DFT results

formula	space group	system	method	result
La3SnN2	I4/mmm	at 2 GPa	AM05	average DOS within approximately ±0.2 eV of the Fermi level 0.544 states/eV per atom
Ti6Fe5Al	No. 71	-	MACE-MPA-0 (machine-learned potential)	mean atomic volume 13.4 Å³/atom
InAl6Sb7	No. 146	-	SCAN+rVV10	directionally averaged hole effective mass (harmonic mean) 0.170 mₑ
Mg2TaN3	No. 15	-0.75% strain applied along the [010] axis	MACE-MPA-0 (machine-learned potential)	total energy per atom referenced to zero strain 0.201 meV/atom; uniaxial normal stress (compression negative) -0.688 GPa